Calculated properties

Compound & Case & Functional & Remark & Bader charge on the attacked Sr atom [e] & q_Bader(leaving O) [e] & Partial charge (Bader) on the molecule's O [e] & AIM charge on the hydrogen atom being transferred [e] \\
\hline
amorphous-phase SrTiO₃ & reaction Sr-O + H2O → Sr-OH + H-O of one molecule with one Sr-O bond, at one 2.63 Å bond picked for a low transition state, with the attacked Sr bonded to 7 O, and the leaving O to 1 Ti and 3 Sr at angles of 90°, 118° and 145° to the bond, with the molecule beside it, before it reacts & r2SCAN+rVV10 & a learned potential made the glass; other bonds change too & 1.62 & -1.29 & -1.36 & 0.62 \\